Computed values

CaC2 (Immm); r²SCAN+SOC; magnitude of the valence-band spin splitting 0.00 meV; valence-band spin-splitting strength αv 0.00 eV Å; magnitude of the conduction-band spin splitting 0.00 meV; conduction-band spin-splitting coefficient α 0.00 eV Å
BiBO3 (#160); r²SCAN+SOC; magnitude of the valence-band spin splitting 0.00 meV; magnitude of the conduction-band spin splitting 25 meV; conduction-band spin-splitting coefficient α 0.53 eV Å
Cs2TcH9 (#189); r²SCAN+SOC; magnitude of the valence-band spin splitting 6 meV; valence-band spin-splitting strength αv 0.06 eV Å; magnitude of the conduction-band spin splitting 0.00 meV
K7O2IBr2 (#139); r²SCAN+SOC; magnitude of the valence-band spin splitting 0.00 meV; valence-band spin-splitting strength αv 0.00 eV Å; magnitude of the conduction-band spin splitting 0.00 meV; conduction-band spin-splitting coefficient α 0.00 eV Å